Computed values

TiMnGa4 [P4/mmm] was studied in HISS, where its DOS near EF (about ±0.4 eV) equals 0.202 states/eV per atom.
Neutral V_Co (4-fold site) in Zr4Co7Ge6 [Im-3m, No. 229] (34-site supercell) was studied in MS0, where its DOS near EF (about ±0.4 eV) equals 0.535 states/eV per atom.
Within DFT-LDA, LaYGa2O6 [R32, No. 155] is found to have a formation enthalpy of -2.98 eV atom⁻¹.
rubidium hexaiodopalladate [I4/m, No. 87] was studied in LAK (remark: doubtful), where its hole effective mass (harmonic mean over directions) equals 1.025 m₀.
Within DFT (PBEsol), a (100) thin film of LaBi3 (~9 Å thick ({110} of the parent tetragonal lattice), outermost Bi replaced by Mg) is found to have an electron work function of 3.43 eV.
Neutral Se_S (site 2 of 6) in Mo3VS6Se2 [Pm, No. 6] (24-site supercell) was studied in r2SCAN+D3(BJ), where its DOS near EF (about ±0.4 eV) equals 0.310 states/eV per atom.
Within r2SCAN+D4, Tl_Cd (site 2 of 4) in Cd4S3Te [Pm, No. 6] (1 in every 16 substituted) is found to have a net magnetic moment of the simulation cell (spin only) of 0.926 μ_B and a largest local spin magnetic moment μ_spin of 0.189 μ_B.
The (110) surface of BaRu2O8 [C2/m, No. 12] (slab thickness = 4.7 Å) was studied in HSE06 hybrid DFT (remark: doubtful), where its electron affinity (EA) equals 5.74 eV.
BaSr2Sc2O6 [I4/mmm] was studied in SevenNet-l3i5 (machine-learned potential), where its formation enthalpy equals -3.06 eV atom⁻¹.
Neutral V_Ti (site 2 of 3) in Ti3Ir4In [P4/mmm, No. 123] (pure-element reservoirs, 32-atom supercell) was studied in DFT (PBEsol), where its ΔEf equals 2.33 eV.
The (101) surface of Zr4TiZn [P4/mmm, No. 123] (slab thickness = 9.0 Å) was studied in GAM (remark: doubtful: it includes the strain energy of another functional's geometry), where its surface energy γ equals 2.19 J m-2.
Within DFT-LDA, N_O (site 6 of 7) in PbZr3O7 [P21/m, No. 11] (1 in every 28 substituted) (remark: doubtful: the moment doesn't fit the electron count, so bands are partly filled on this k-mesh) is found to have a net magnetic moment of the simulation cell (spin only) of 0.555 μ_B and a largest local spin magnetic moment μ_spin of 0.070 μ_B.
Cu4Hg2Si2Te3S5 [Pm, No. 6] was studied in r2SCAN meta-GGA (remark: doubtful: the gap is so narrow that the bands may be inverted), where its electron effective mass equals 0.16 m₀.
Within HSE12s, wurtzite-stannite CZGS is found to have a calculated widest DOS gap near the Fermi level EF of 2.125 eV and a calculated energy of the lowest unoccupied state relative to the highest occupied state of 2.125 eV. When it is measured, the band gap is 2.07 eV (wurtz-stannite, indirect, E parallel to a, extrapolated to 0 K, polarised optical absorption).
Neutral Se_Te (site 2 of 3) in K2Sb2SeTe3 [P1, No. 1] (32-site supercell) was studied in HSE06 hybrid DFT, where its calculated widest DOS gap near the Fermi level EF equals 1.589 eV and its calculated energy of the lowest unoccupied state relative to the highest occupied state equals 1.589 eV.
Within vdW-DF3-opt1, Pd_Pt in LiBa2PtO6 [Fm-3m, No. 225] (1 in every 4 substituted) is found to have a DOS near EF (about ±0.4 eV) of 0.806 states/eV per atom.
Within DFT (PBEsol), Sr3Au2Sn4 [C2/m, No. 12] is found to have a V/N of 27.8 Å³/atom.
Within rVV10, NbV3Se8 [Imm2, No. 44] is found to have an average bond length from V to its 6 closest atoms of 2.542 Å.
Within PET-OMat-S (machine-learned potential), Pt3Ni4 [R3m, No. 160] is found to have a formation enthalpy of 0.00 eV atom⁻¹.
Within OFR2, the (100) surface of TiWNi2Si2 [P21/m, No. 11] (slab thickness = 12.1 Å) is found to have a calculated band gap Eg of 0.00 eV.
As_Se (site 2 of 2) in Cd3S2Se [R3, No. 146] (1 in every 4 substituted) was studied in r2SCAN meta-GGA, where its calculated widest DOS gap near the Fermi level EF equals 1.080 eV and its calculated energy of the lowest unoccupied state relative to the highest occupied state equals 0.000 eV.
Within HISS, the (010) surface of BeZn3SeTe3 [Cm, No. 8] (slab thickness = 10.3 Å) is found to have an ionization potential of 6.11 eV.
Hg_B in BaSb2B2O7 [R32, No. 155] (1 in every 6 substituted) was studied in HSE06 hybrid DFT, where its calculated widest DOS gap near the Fermi level EF equals 2.057 eV, its calculated energy of the lowest unoccupied state relative to the highest occupied state equals 1.246 eV, its net magnetic moment of the simulation cell (spin only) equals 1 μ_B and its largest local spin magnetic moment μ_spin equals 0.169 μ_B.
Within PET-OMat-S (machine-learned potential), As_Si in ThCr2Si2-type GdIr2Si2 (1 in every 10 substituted) (remark: not the ground state) is found to have a substitutional energy of 1.04 eV.
The (100) surface of Sr3As2 [Immm] (9.1 Å film) was studied in r2SCAN meta-GGA, where its electron work function equals 2.94 eV.
The (11-20) surface of LiSrP [P63/mmc, No. 194] (slab thickness = 8.7 Å) was studied in GW (G0W0 from r2SCAN), where its calculated band gap Eg equals 2.06 eV.
Within DFT (PBEsol), SrCa2Mg3O6 [C2/m, No. 12] is found to have a formation enthalpy of -2.76 eV atom⁻¹.
Within HSE06 hybrid DFT, the (11-20) surface of Mg2CdHgTe4 [P3m1, No. 156] (slab thickness = 11.4 Å) is found to have a calculated band gap Eg of 2.13 eV.
Hg3ZnSe4 [I-42m, No. 121] was studied in DFT (PBEsol) (remark: without LO-TO splitting), where its top zone-centre optical mode equals 204 cm-1.
Within PBEsol+DMFT, ferroelectric LiNbO3 [R3c] is found to have a largest persistent d-electron local moment in the paramagnet of 0.015 μ_B and a maximum instantaneous local moment of a d shell of 1.359 μ_B.
Within DFT (PBEsol), Sr6AgCu [P-31c, No. 163] is found to have a DOS near EF (about ±0.4 eV) of 0.940 states/eV per atom.
Neutral Ge_Si (site 5 of 14) in GeSi7 [P1, No. 1] (32-site supercell) was studied in GFN1-xTB (tight binding), where its calculated widest DOS gap near the Fermi level EF equals 0.404 eV and its calculated energy of the lowest unoccupied state relative to the highest occupied state equals 0.404 eV.